DFT results

[r2SCAN with spin–orbit coupling] HoAgPb [#186] (remark: The undoped crystal's own electrons and holes change the coefficient by 10 μV/K or more up to 10²⁰ per cm³ at 300 K, up to 10²¹ at 600 K and up to 10²¹ at 900 K, and the second set's often at heavier doping and lower temperature too. Those values, of which some even have their sign reversed, hang on the overlap, and on giving electrons and holes the same relaxation time. r2SCAN can close a real gap): undoped Seebeck coefficient (300 K) = -15 μV/K, undoped Seebeck coefficient (600 K) = -28 μV/K, undoped Seebeck coefficient (900 K) = -34 μV/K
[HSE06 with spin–orbit coupling] CuGaTeSe [#9]: undoped Seebeck coefficient (best conducting, 900 K) = -455 μV/K, undoped Seebeck coefficient (second, 900 K) = -459 μV/K, undoped Seebeck coefficient (third, 900 K) = -420 μV/K
[r2SCAN with spin–orbit coupling] Bi4SeS5 [#12] (remark: The undoped crystal's own electrons and holes change the coefficient by 10 μV/K or more up to 10¹⁸ per cm³ at 300 K, up to 10²⁰ at 600 K and up to 10²⁰ at 900 K, and the second set's often at heavier doping and lower temperature too. Those values, of which some even have their sign reversed, hang on the gap, and on giving electrons and holes the same relaxation time. r2SCAN usually makes a gap too narrow. HSE06 gives these bands a gap of 0.44 eV): undoped Seebeck coefficient (best conducting, 300 K) = -378 μV/K, undoped Seebeck coefficient (best conducting, 600 K) = -216 μV/K, undoped Seebeck coefficient (best conducting, 900 K) = -163 μV/K, undoped Seebeck coefficient (second, 300 K) = -382 μV/K, undoped Seebeck coefficient (second, 600 K) = -252 μV/K, undoped Seebeck coefficient (second, 900 K) = -206 μV/K
[HSE06 with spin–orbit coupling] NbRhSi [#62]: undoped Seebeck coefficient (c, 300 K) = 10 μV/K, undoped Seebeck coefficient (c, 600 K) = 10 μV/K, undoped Seebeck coefficient (c, 900 K) = 9 μV/K
[HSE06 with spin–orbit coupling] BiS2 [P21]: undoped Seebeck coefficient (600 K) = -231 μV/K, undoped Seebeck coefficient (900 K) = -208 μV/K
[r2SCAN with spin–orbit coupling] LaBi3S6 [P21/m] (remark: The undoped crystal's own electrons and holes change the coefficient by 10 μV/K or more up to 10¹⁸ per cm³ at 900 K, and the second set's often at heavier doping and lower temperature too. Those values hang on the gap, and on giving electrons and holes the same relaxation time. r2SCAN usually makes a gap too narrow. HSE06 gives these bands a gap of 1.32 eV): undoped Seebeck coefficient (600 K) = -175 μV/K, undoped Seebeck coefficient (900 K) = -114 μV/K
[r2SCAN with spin–orbit coupling] Ca3SnTe4 [P4/mmm] (remark: The undoped crystal's own electrons and holes change the coefficient by 10 μV/K or more up to 10¹⁸ per cm³ at 900 K, and the second set's often at heavier doping and lower temperature too. Those values hang on the gap, and on giving electrons and holes the same relaxation time. r2SCAN usually makes a gap too narrow. HSE06 gives these bands a gap of 0.86 eV): undoped Seebeck coefficient (600 K) = 91 μV/K, undoped Seebeck coefficient (900 K) = 37 μV/K
[HSE06 with spin–orbit coupling] Ag5(PO4)Se [#129]: undoped Seebeck coefficient (a, 900 K) = -52 μV/K, undoped Seebeck coefficient (c, 900 K) = -578 μV/K
[r2SCAN with spin–orbit coupling] Zn2TeSe [#122]: undoped Seebeck coefficient (a, 900 K) = -616 μV/K, undoped Seebeck coefficient (c, 900 K) = -603 μV/K
[r2SCAN with spin–orbit coupling] PrCuSn [#194] (remark: The undoped crystal's own electrons and holes change the coefficient by 10 μV/K or more up to 10²¹ per cm³ at 300 K, up to 10²¹ at 600 K and up to 10²¹ at 900 K, and the second set's often at heavier doping and lower temperature too. Those values, of which some even have their sign reversed, hang on the overlap, and on giving electrons and holes the same relaxation time. r2SCAN can close a real gap. In the DFT code and without spin-orbit coupling, HSE06 gives these bands no gap): undoped Seebeck coefficient (300 K) = -6 μV/K, undoped Seebeck coefficient (600 K) = -14 μV/K, undoped Seebeck coefficient (900 K) = -21 μV/K
[r2SCAN with spin–orbit coupling] RuSbAs [#31] (remark: The undoped crystal's own electrons and holes change the coefficient by 10 μV/K or more up to 10¹⁹ per cm³ at 600 K and up to 10²⁰ at 900 K, and the second set's often at heavier doping and lower temperature too. Those values hang on the gap, and on giving electrons and holes the same relaxation time. r2SCAN usually makes a gap too narrow. HSE06 gives these bands a gap of 0.72 eV): undoped Seebeck coefficient (300 K) = 106 μV/K, undoped Seebeck coefficient (600 K) = 64 μV/K, undoped Seebeck coefficient (900 K) = 30 μV/K
[r2SCAN with spin–orbit coupling] Ba4Au2AsP [P2/m] (remark: The undoped crystal's own electrons and holes change the coefficient by 10 μV/K or more up to 10¹⁹ per cm³ at 600 K and up to 10²⁰ at 900 K, and the second set's often at heavier doping and lower temperature too. Those values, of which some even have their sign reversed, hang on the gap, and on giving electrons and holes the same relaxation time. r2SCAN usually makes a gap too narrow. HSE06 gives these bands a gap of 0.93 eV): undoped Seebeck coefficient (600 K) = -559 μV/K, undoped Seebeck coefficient (900 K) = -397 μV/K